First-principles data

According to r2SCAN+rVV10, a surface Ru atom (bonded to 9 Ru, and to Ti of the adsorbate; level with the adsorbate-free surface's top heavy atom; one of 2 alike) beside the adsorbed product of the step TiCl2* → TiCl* + Cl* (earlier: TiCl4 dissociates at its bond to Cl, then the fragment gives Cl to the face) on clean Ru(0001) (coverage 0.99 per nm²) (remark: the product may have lower forms) has a shortest Ru–Ru bond of 2.59 Å, a d_max(Ru–Ru) of 2.83 Å and a Ru(surface)-Ti(adsorbate) bond distance of 2.37 Å.